First-principles data

Crystal & Symmetry & Case & Method & net spin moment [μB/atom] \\
\hline
MnFePt2Ni4 & Pmm2, No. 25 & biaxially strained by +1.6% in the (001) plane, cell otherwise fixed & BEEF-vdW & 1.2 \\